Crystal; Space group; Method; Theoretical electronic band gap [eV]
Ba2RuZn3As4; C2/m, no. 12; DFT-r2SCAN; 0.0
U3P3S; R-3, no. 148; DFT-r2SCAN; 0.0
Tl3Bi2O4I3; P4/mmm, no. 123; DFT-HSE06; 2.1
GeHCl3; Pnma, no. 62; r²SCAN+D4; 5.3